Calculated properties

When Ca2(O2)F2 (space group C2/m) is calculated with r²SCAN shifted to the HSE06 gap, the refractive index at 589 nm (at 40° from c) is 1.55, the refractive index at 589 nm (at 44° from a) is 1.58 and the refractive index at 589 nm (along b) is 1.67.

When KMg2Cl5 (space group Cmcm) is calculated with r²SCAN shifted to the HSE06 gap, the refractive index at 589 nm (along a) is 1.70, the refractive index at 589 nm (along b) is 1.69 and the refractive index at 589 nm (along c) is 1.70.

We ran r²SCAN shifted to the HSE06 gap on ZnPd3O6 (space group Cmmm) and found that its refractive index at 589 nm (along a) is 3.92, its refractive index at 589 nm (along b) is 3.96 and its refractive index at 589 nm (along c) is 3.70.

When BaSrNF (space group R3m) is calculated with r²SCAN shifted to the HSE06 gap, the refractive index at 589 nm (across c) is 2.38 and the refractive index at 589 nm (along c) is 2.25.

When CsRbAg2Br4 (space group P4/mmm) is calculated with r²SCAN+rVV10 shifted to the HSE06 gap, the refractive index at 589 nm (across c) is 2.03 and the refractive index at 589 nm (along c) is 1.84.

We ran r²SCAN+rVV10 shifted to the HSE06 gap on HgNpCl5 (space group P-1) and found that its refractive index at 589 nm (at 42° from a) is 1.94, its refractive index at 589 nm (at 32° from b) is 2.01 and its refractive index at 589 nm (at 45° from c) is 2.08.

We ran r²SCAN+U shifted to the HSE06 gap on YCrTaO6 (space group P-31c) and found that its refractive index at 589 nm (across c) is 2.31 and its refractive index at 589 nm (along c) is 2.20.

We ran r²SCAN+U shifted to the HSE06 gap on Cu2Mn(AsO4)2 (space group P-1) and found that its refractive index at 589 nm (at 41° from a) is 2.04, its refractive index at 589 nm (at 17° from b) is 2.09 and its refractive index at 589 nm (at 47° from c) is 2.17.